TiTaVNbO₈ (space group Pmm2) by GGA-PBEsol (remark: doubtful: the cell and its end members may not have kept one structure) -> ΔE_mix vs. Pm TiV₂NbO₈ and Pm TiTa₂NbO₈ -16.80 meV per atom